First-principles data

Task: estimate the B2GP-PLYP-D3(BJ)//ωB97X-D3(BJ) result for the dissociation of SiHBr₂I into SiHBr₂ and I in the gas phase (remark: not checked against measurements).
Answer: energy required to break the bond at T = 0 K 3.04 eV